Computed values

crystal, system, method, remark, result
α-cristobalite SiO2(101) with 4.9 single silanols per nm², "reaction O-H* + GeCl4 + MeNH2 → O-GeCl3* + MeNH2·HCl (first ligand exchange), 1.63 nm² cell", HSE06-D3(BJ)//r2SCAN+rVV10 with a ωB97M-V cluster correction, not checked against measurements, "pre-reaction co-adsorption energy of both molecules, negative if bound -1.41 eV; reaction energy after byproduct desorption, relative to the separated reactants -0.46 eV; E(adsorbed products before desorption) − E(separated reactants) -1.94 eV; energy of desorption of the volatile reaction product 1.48 eV"
β-Si3N4(10-10) with 4.5 NH2 and 4.5 NH per nm², "etch step (*N)3SiF + HF(g) + NH3(g) → (*N)2SiF2 + *NH + NH3(g) (HF breaking the Si-N back bond, with NH3 as the proton's relay), 1.32 nm² cell", RPBE//r2SCAN+rVV10, not checked against measurements, ΔE_ads of the co-adsorbed reactant pair (negative if favorable) -0.71 eV; reaction energy ΔEr (free reactants → free products) 0.00 eV; net energy change from separated reactants to separated products at the best site located -0.30 eV; ΔE_rxn from isolated reactants to adsorbed products (before desorption) -0.06 eV
"Si0.5Ge0.5(100) fully covered by OH–Si–Ge–H dimers, with the adsorbates on alternating sides of the row", "etch step (*Ge)2(*GeH)Si(OH) + HF(g) + H2O(g) → (*Ge)2SiF(OH) + *GeH2 + H2O(g) (HF breaking the Si-Ge dimer bond, with H2O as the proton's relay), Si site, starting coordination 1 O (1.66 Å) + 3 Ge (2.39, 2.39, 2.46 Å), rupture of the 2.46 Å bond, lateral cell area 1.22 nm²", HSE06-D3(BJ)//r2SCAN+rVV10 with a ωB97M-V cluster correction, not checked against measurements; one random arrangement of the alloy, ΔE_ads of the co-adsorbed reactant pair (negative if favorable) -1.17 eV; reaction energy ΔEr (free reactants → free products) -1.43 eV; ΔE_rxn from isolated reactants to adsorbed products (before desorption) -1.69 eV; E_des of the gaseous product 0.26 eV
cubic bixbyite In2O3(111) with a hydroxylated surface of 3.4 bridging OH/nm², "etch step *In + *OH + HF(g) + HF(g) → *In-F + HF(g) + H2O(g) (HF turning OH into H2O, with a second HF as the proton's relay), lateral cell size: 1.78 nm²", HSE06-D3(BJ)//r2SCAN+rVV10, not checked against measurements, ΔE_ads of the co-adsorbed reactant pair (negative if favorable) -1.08 eV; reaction energy ΔEr (free reactants → free products) -0.38 eV; ΔE_rxn from isolated reactants to adsorbed products (before desorption) -2.26 eV
GaN(10-10) surface with one terminal Ga-F bond per top-layer Ga and one terminal N-H bond per top-layer N, "etch step *GaF + *NH + HF(g) + HF(g) → *GaF-F + *NH-H + HF(g) (HF splitting its H-F bond over GaF and NH, with a second HF as the proton's relay), lateral cell size: 0.99 nm²", RPBE//r2SCAN+rVV10, not checked against measurements, ΔE_ads of the co-adsorbed reactant pair (negative if favorable) -0.35 eV; reaction energy ΔEr (free reactants → free products) 1.83 eV; net energy change from separated reactants to separated products at the best site located 1.41 eV; ΔE_rxn from isolated reactants to adsorbed products (before desorption) 1.74 eV
"Ge(111), with one H on each top Ge atom", "etch step (*Ge)SiH3 + HF(g) + H2O(g) → *GeH + H2O(g) + SiH3F(g) (HF breaking the last Si-Ge back bond, with H2O as the proton's relay), 1.25 nm² cell", rev-vdW-DF2//r2SCAN+rVV10, not checked against measurements, ΔE_ads of the co-adsorbed reactant pair (negative if favorable) -0.68 eV; reaction energy ΔEr (free reactants → free products) -0.73 eV; ΔE_rxn from isolated reactants to adsorbed products (before desorption) -1.13 eV; product desorption energy (total for both gas molecules) 0.40 eV
"Si(100)-(2×1), with one H on each dimer atom", "etch step (*Si)2(*SiH)SiF + HF(g) + H2O(g) → (*Si)2SiF2 + *SiH2 + H2O(g) (HF breaking the Si-Si dimer bond, with H2O as the proton's relay; biaxially strained by +2%), 1.23 nm² cell", HSE06-D3(BJ)//r2SCAN+rVV10 with a ωB97M-V cluster correction, not checked against measurements, ΔE_ads of the co-adsorbed reactant pair (negative if favorable) -0.83 eV
"a-Si2N2O with coverages of 1.7 nm⁻² for NH2, 3.4 nm⁻² for OH and 3.4 nm⁻² for NH", "etch step (*N)(*O)2Si(NH2) + HF(g) + HF(g) → (*N)(*O)2SiF + HF(g) + NH3(g) (HF replacing NH2, with a second HF as the proton's relay), 1.18 nm² slab cell, reaction at the Si with starting bonds of 1.63 and 1.64 Å to O and 1.71 and 1.72 Å to N, of which the 1.71 Å one is cleaved", HSE06-D3(BJ)//r2SCAN+rVV10, "not checked against measurements; one patch of a glass that a learned potential made; one site of one small amorphous model; the surface is metastable, as it has a lower form", ΔE_ads of the co-adsorbed reactant pair (negative if favorable) -1.64 eV
"hydroxylated monoclinic ZrO2(-111), with 2.3 terminal OH, 2.3 bridging OH and 2.3 H2O per nm²", "etch step *Zr + *OH + HF(g) + NH3(g) → *Zr-F + H2O(g) + NH3(g) (HF turning OH into H2O, with NH3 as the proton's relay), 1.33 nm² cell", rev-vdW-DF2//r2SCAN+rVV10, not checked against measurements, ΔE_ads of the co-adsorbed reactant pair (negative if favorable) -2.02 eV; reaction energy ΔEr (free reactants → free products) -0.23 eV; net energy change from separated reactants to separated products at the best site located -0.47 eV